Task: estimate the transition-state theory on r²SCAN+rVV10 (no better than guessing on published processes) result for the initial uptake of SiCl4 with no inhibitor on H-Ge(100) (2×1, singly terminated dimer atoms) relative to a-SiO2 at a surface OH coverage of 4.1 nm⁻² (precursor pressure at the surface 10 Pa) (remark: this method missed its lab check on sticking probabilities; first steps on ideal surfaces, not a film's selectivity; one patch of a glass that a learned potential made; the limits are for a further step that takes 1 s or no time; the reference surface relaxed to a lower form; the slab has a lower form; this approach missed its lab check on selectivity).
Answer: lower limit on log10 of the uptake rate on H-terminated Ge normalized to that on SiO2 at 400 °C -6.1, lower limit on log10 of the uptake rate on H-terminated Ge normalized to that on SiO2 at 500 °C -5.2, lower limit on log10 of the uptake rate on H-terminated Ge normalized to that on SiO2 at 600 °C -4.5, upper bound of log₁₀ of the uptake rate on hydrogen-terminated germanium relative to SiO2 at 400 °C -4.2, upper bound of log₁₀ of the uptake rate on hydrogen-terminated germanium relative to SiO2 at 500 °C -3.5 and upper bound of log₁₀ of the uptake rate on hydrogen-terminated germanium relative to SiO2 at 600 °C -3.0